rhodium (#225), W_Rh at the 60° 1/2⟨110⟩ dislocation, dislocation with b = 1/2⟨110⟩ lying along ⟨110⟩ in the (111) slip plane, defect–image distance 8.0 Å along the line / DFT (PBEsol) / dNN(W) in the bulk: 2.64 angstrom / Löwdin charge of W in the bulk: 0.29 e